Calculated properties

| compound | system | method | remark | ¹⁷O QCC (C_Q) [MHz] | EFG asymmetry parameter η |
|---|---|---|---|---|---|
| a-InGaZnO4 (low density, 5.53 g/cc) | O atom (bonded to 1 In, 1 Ga and 1 Zn; to 2 In, 1 Ga and 1 Zn without the defect; 2.94 Å from the defect) at an O vacancy holding one H (charge +1; as H on metal; the missing O was bonded to 1 In and 2 Ga; nearest metals Ga at 1.7 Å, In at 2.2 Å, Ga at 2.5 Å, Zn at 3.0 Å and Ga at 3.5 Å) | r2SCAN meta-GGA | such values missed their lab check; a learned potential made the glass | 3.90 | 0.34 |